DFT results

[r²SCAN] NdAg2Ge2 (I4/mmm): elastic constant C11 = 149 GPa, elastic constant C12 = 55.0 GPa, elastic constant C13 = 66.4 GPa, elastic constant C33 = 144 GPa, elastic constant C44 = 57.5 GPa, elastic constant C66 = 42.1 GPa
[r²SCAN] Rb2LiLa(BO3)2 (P21/c, no. 14): elastic constant C46 = -0.2 GPa
[r²SCAN] TbRhSn (P-62m, no. 189): elastic constant C11 = 176 GPa, elastic constant C12 = 81.8 GPa, elastic constant C13 = 102 GPa, elastic constant C33 = 132 GPa, elastic constant C44 = 53.2 GPa
[r²SCAN] V2Ru3Si (Cmmm, no. 65): elastic constant C11 = 433 GPa, elastic constant C12 = 157 GPa, elastic constant C13 = 200 GPa, elastic constant C22 = 437 GPa, elastic constant C23 = 197 GPa, elastic constant C33 = 386 GPa
[r²SCAN] GeSi15 (P-1, no. 2): elastic constant C24 = -3.3 GPa, elastic constant C25 = 5.2 GPa, elastic constant C26 = 6.6 GPa, elastic constant C34 = 8.2 GPa, elastic constant C35 = 3.2 GPa, elastic constant C36 = 4.1 GPa
[r²SCAN] Mg2Pt9Au (P4/mmm): elastic constant C11 = 285 GPa, elastic constant C12 = 188 GPa, elastic constant C13 = 178 GPa, elastic constant C33 = 290 GPa, elastic constant C44 = 77.7 GPa, elastic constant C66 = 104 GPa
[r²SCAN] Rb3VO(CO3)(O2)2 (Cm, no. 8): elastic constant C11 = 39.4 GPa, elastic constant C12 = 17.5 GPa, elastic constant C13 = 19.4 GPa, elastic constant C22 = 47.9 GPa, elastic constant C23 = 25.7 GPa, elastic constant C33 = 50.8 GPa
[r²SCAN] Ni3Pt (Cmcm, no. 63): elastic constant C44 = 21.7 GPa, elastic constant C55 = 66.6 GPa, elastic constant C66 = 107 GPa
[r2SCAN+U] Mn7CrO16 (P2/m, no. 10): elastic constant C11 = 224 GPa, elastic constant C12 = 34.9 GPa, elastic constant C13 = 80.3 GPa, elastic constant C22 = 220 GPa, elastic constant C23 = 77.6 GPa, elastic constant C33 = 179 GPa
[r²SCAN] BaCuZn2F8 (P-1, no. 2): elastic constant C45 = -6.9 GPa, elastic constant C46 = 0.2 GPa, elastic constant C56 = -5.3 GPa
[r2SCAN+rVV10] BaAg2GeSe2S2 (C2): elastic constant C46 = -0.8 GPa
[r²SCAN] Y3RhIr2Zn3 (P-62m, no. 189): elastic constant C11 = 161 GPa, elastic constant C12 = 85.1 GPa, elastic constant C13 = 103 GPa, elastic constant C33 = 156 GPa, elastic constant C44 = 54.0 GPa
[r2SCAN+rVV10] lead tetrachloride (C2/c, no. 15): elastic constant C46 = -0.8 GPa
[r²SCAN] TiNb2Bi (Cmcm, no. 63): elastic constant C11 = 166 GPa, elastic constant C12 = 71.8 GPa, elastic constant C13 = 76.9 GPa, elastic constant C22 = 195 GPa, elastic constant C23 = 92.1 GPa, elastic constant C33 = 162 GPa
[r²SCAN] La3Rh2Zn (P4/mmm): elastic constant C11 = 122 GPa, elastic constant C12 = 59.9 GPa, elastic constant C13 = 48.4 GPa, elastic constant C33 = 91.5 GPa, elastic constant C44 = 2.7 GPa, elastic constant C66 = 16.7 GPa
[r²SCAN] magnesium metaborate (C2/c, no. 15): elastic constant C11 = 321 GPa, elastic constant C12 = 74.5 GPa, elastic constant C13 = 79.9 GPa, elastic constant C22 = 257 GPa, elastic constant C23 = 134 GPa, elastic constant C33 = 417 GPa
[r2SCAN+U] cesium iron pyrophosphate (P21/c, no. 14): elastic constant C11 = 97.9 GPa, elastic constant C12 = 35.9 GPa, elastic constant C13 = 39.3 GPa, elastic constant C22 = 115 GPa, elastic constant C23 = 35.6 GPa, elastic constant C33 = 128 GPa
[r²SCAN] Ba3ZnSn3 (C2/m, no. 12): elastic constant C44 = 29.0 GPa, elastic constant C55 = 16.1 GPa, elastic constant C66 = 15.1 GPa, elastic constant C15 = -0.7 GPa, elastic constant C25 = 0.4 GPa, elastic constant C35 = -1.6 GPa
[r2SCAN+rVV10] La4GeP2Se (P2/m, no. 10): elastic constant C11 = 126 GPa, elastic constant C12 = 39.0 GPa, elastic constant C13 = 50.0 GPa, elastic constant C22 = 120 GPa, elastic constant C23 = 53.9 GPa, elastic constant C33 = 112 GPa
[r²SCAN] η-Ti3N2 (R-3m, no. 166): elastic constant C11 = 439 GPa, elastic constant C12 = 95.6 GPa, elastic constant C13 = 116 GPa, elastic constant C33 = 443 GPa, elastic constant C44 = 105 GPa, elastic constant C14 = -34.8 GPa
[r2SCAN+rVV10] C10H10BrNS (P-1, no. 2): elastic constant C11 = 20.4 GPa, elastic constant C12 = 7.9 GPa, elastic constant C13 = 6.7 GPa, elastic constant C22 = 29.8 GPa, elastic constant C23 = 8.5 GPa, elastic constant C33 = 19.3 GPa
[r2SCAN+U+rVV10] cobalt(II) bromide (P-3m1, no. 164): elastic constant C11 = 74.3 GPa, elastic constant C12 = 25.8 GPa, elastic constant C13 = 9.3 GPa, elastic constant C33 = 27.0 GPa, elastic constant C44 = 6.5 GPa, elastic constant C14 = -1.6 GPa
[r²SCAN] Zr2VS4 (C2/m, no. 12): elastic constant C44 = 45.9 GPa, elastic constant C55 = 36.8 GPa, elastic constant C66 = 76.6 GPa, elastic constant C15 = -7.6 GPa, elastic constant C25 = -1.1 GPa, elastic constant C35 = 4.7 GPa
[r²SCAN] ScIrCuSi2 (I-4m2): elastic constant C11 = 221 GPa, elastic constant C12 = 92.2 GPa, elastic constant C13 = 145 GPa, elastic constant C33 = 272 GPa, elastic constant C44 = 66.6 GPa, elastic constant C66 = 39.0 GPa